DFT results

## thermal ALD growth of iridium on Ir(111) using Ir(acac)(CO)<sub>2</sub>–HI–H<sub>2</sub> cycles, doses: 10 Pa for 2 s then 100 Pa for 10 s then 100 Pa for 10 s, with 5 s purges, acac: acetylacetonate
a mean-field microkinetic model on rev-vdW-DF2 (worse than guessing on published processes) results
remark: this model missed its lab check; the model has no sink for the precursor's carbon, so any that stays limits growth; by-products leave only because the model's crowding weakens their binding; self-limited growth, with solid C favoured
net Ir growth per cycle at 200 °C: 1.4 atoms/nm²
net Ir growth per cycle at 300 °C: 2.8 atoms/nm²